CaYbI4 (calcium ytterbium iodide) (C2/m) was studied in r2SCAN with spin–orbit coupling, where its valence-band spin splitting Δv equals 0.00 meV, its spin-splitting parameter α of the valence band equals 0.00 eV Å, its spin-orbit-induced spin splitting in the conduction band equals 0.00 meV and its conduction-band spin-splitting coefficient α equals 0.00 eV Å. intermetallic Sr2Mg3Ag (R-3m) was studied in r2SCAN, where its mean net atomic charge of Sr from Bader analysis equals 1.19 e, its mean net atomic charge of Mg from Bader analysis equals -0.13 e and its mean net atomic charge of Ag from Bader analysis equals -1.99 e. intermetallic PdZn2Al6 (Immm) was studied in r2SCAN, where its shear modulus of elasticity equals 50.0 GPa, its modulus of elasticity in tension equals 127 GPa, its lateral contraction ratio ν equals 0.27, its mass density equals 4.30 g/cm^3, its B equals 93.1 GPa and its universal anisotropy factor AU equals 0.61. K2InTiI6 (P1) was studied in r2SCAN+U+rVV10, where its energy above the ground-state hull equals 70 meV per atom, its mass density equals 3.98 g/cm^3 and its formation energy with SOC equals -1.086 eV atom⁻¹.